- C1 N2 Zr8 [No. 12], (010) surface plane, film 3.8 angstroms in thickness: GGA-PBEsol work function Φ 3.4 eV
- Zr2TiAu [P4/mmm], (110) surface, 8.8 Å film: GGA-PBEsol work function Φ 3.9 eV
- Y-Pd-In compound Y5PdIn4 [No. 123], (110) surface plane, film 9.9 angstroms in thickness: r²SCAN work function Φ 3.4 eV
- manganese palladium sulfide (MnPdS2) [No. 166], (11-20) surface plane, film 7.8 angstroms in thickness: r²SCAN work function Φ 5.0 eV
- Ti-Ru compound Ti2Ru [No. 63], (010) surface plane, film 13.2 angstroms in thickness: HSE work function Φ 4.3 eV
- Mg-Cu-Zn compound MgCu6Zn6 [No. 191], (10-11) surface plane, film 7.6 angstroms in thickness: GGA-PBEsol work function Φ 4.5 eV
- Zr4NiBi2 [I4/mcm], (101) surface, 11.5 Å film: GGA-PBEsol work function Φ 3.6 eV
- yttrium indium selenide (Y4InSe3) [No. 139], (100) surface plane, film 8.7 angstroms in thickness: HSE work function Φ 3.2 eV